Calculations on a neutral Ar atom interacting with a neutral Zn atom in vacuum (lowest electronic state found) with scalar-relativistic r²SCAN yield a HOMO eigenvalue at an interatomic distance of 1.1 Å of -4.00 eV, a HOMO eigenvalue at an interatomic distance of 1.2 Å of -3.97 eV, a HOMO eigenvalue at an interatomic distance of 1.3 Å of -3.96 eV, a HOMO eigenvalue at an interatomic distance of 1.4 Å of -3.99 eV, a HOMO eigenvalue at an interatomic distance of 1.5 Å of -4.05 eV and a HOMO eigenvalue at an interatomic distance of 1.6 Å of -4.14 eV.